Calculated properties

## CpH adsorbed on Si-terminated Mo3Si(110)
optB88-vdW//rev-vdW-DF2 results
remark: the same calculation in rev-vdW-DF2 missed its lab check
adsorbate binding energy (negative = attractive): -1.23 eV
formation energy (reference species: CH4(g), H2(g)): 4.74 eV

## AlMe3 adsorbed on hydroxylated tetragonal SrTiO3(001), SrO-ended, with 3.3 OH that bridge two Sr and 3.3 lattice OH per nm², associative (non-dissociative) adsorption at 0.83 nm⁻²
r²SCAN+rVV10 results
remark: not checked against measurements; the real surface's reconstruction is left out; counts from the monomer, though the vapour can be largely dimers; the surface is metastable, as it has a lower form; a bond of the surface opens
electronic adsorption energy ΔE_ads, exothermic negative: -2.63 eV